DFT results

When RbGeSbO5 (Pna21) is calculated with r2SCAN, the shear modulus is 49 GPa and the elastic modulus (E) is 123 GPa. When Os₃Ti₃SiP₂ (P6̄2m, #189) is calculated with r²SCAN+rVV10, the shear modulus is 122 GPa and the elastic modulus (E) is 317 GPa. We ran r2SCAN on Sc₂Cu₃TlS₅ (Cmcm, #63) and found that its shear modulus is 39 GPa and its elastic modulus (E) is 99 GPa. When Al₃Cu₂Ac (P6/mmm, #191) is calculated with r2SCAN, the shear modulus is 53 GPa and the elastic modulus (E) is 134 GPa. When GeSi5As4 (C2/m) is calculated with r2SCAN, the shear modulus is 21 GPa and the elastic modulus (E) is 52 GPa. When Ga₂AuAgTe₄ (Pc, #7) is calculated with r²SCAN+rVV10, the shear modulus is 19 GPa and the elastic modulus (E) is 51 GPa. We ran r²SCAN+rVV10 on wurtzite-derived Mg2SbN3 (Cmc21) and found that its shear modulus is 64 GPa and its elastic modulus (E) is 164 GPa. When CaGeTe2 (R-3m) is calculated with r²SCAN+rVV10, the shear modulus is 31 GPa and the elastic modulus (E) is 77 GPa. When Os₂CoAs₄P₂ (P1̄, #2) is calculated with r2SCAN, the shear modulus is 134 GPa and the elastic modulus (E) is 320 GPa. We ran r2SCAN on NiBiPb₆TlSi₆O₂₁ (R3c, #161) and found that its shear modulus is 29 GPa and its elastic modulus (E) is 72 GPa. We ran r2SCAN on Mo₃TiN (P4/nmm, #129) and found that its shear modulus is 125 GPa and its elastic modulus (E) is 325 GPa. We ran r2SCAN on Sr2Al2TiGeO6(BO3)2 (P-3) and found that its shear modulus is 51.6 GPa and its elastic modulus (E) is 135 GPa. We ran PBEsol on AlIr₄Hf₃ (P4/mmm, #123) and found that its shear modulus is 94 GPa and its elastic modulus (E) is 248 GPa. We ran r2SCAN on Ir₂RbB₂ (I4/mmm, #139) and found that its shear modulus is 42 GPa and its elastic modulus (E) is 106 GPa. We ran r²SCAN+rVV10 on ZrBaCl₆ (R3̄, #148) and found that its shear modulus is 7 GPa and its elastic modulus (E) is 19 GPa. When Hf₂CSe MAX phase is calculated with r2SCAN, the shear modulus is 120 GPa and the elastic modulus (E) is 292 GPa. When TiRe4N3 (P-6m2) is calculated with r2SCAN, the shear modulus is 237 GPa and the elastic modulus (E) is 590 GPa. When Cs2NiO3 (Cmcm) is calculated with r²SCAN+U, the shear modulus is 13 GPa and the elastic modulus (E) is 34 GPa. We ran r²SCAN+U on VSmO₄ (P2₁/c, #14) and found that its shear modulus is 48 GPa and its elastic modulus (E) is 126 GPa. When CuNi₆Mn (Fm3̄m, #225) is calculated with r2SCAN, the shear modulus is 84 GPa and the elastic modulus (E) is 221 GPa. When PtIr₄OsTa₃Y₃Sb₆ (Pmm2, #25) is calculated with r2SCAN, the shear modulus is 67 GPa and the elastic modulus (E) is 175 GPa. We ran r²SCAN+rVV10 on InCs₃SbAs (Ima2, #46) and found that its shear modulus is 7 GPa and its elastic modulus (E) is 18 GPa. We ran r²SCAN+rVV10 on Bi₃Sn₆Sb (R3m, #160) and found that its shear modulus is 24 GPa and its elastic modulus (E) is 63 GPa. We ran r²SCAN+rVV10 on Ga₂PSe (P3m1, #156) and found that its shear modulus is 30 GPa and its elastic modulus (E) is 74 GPa.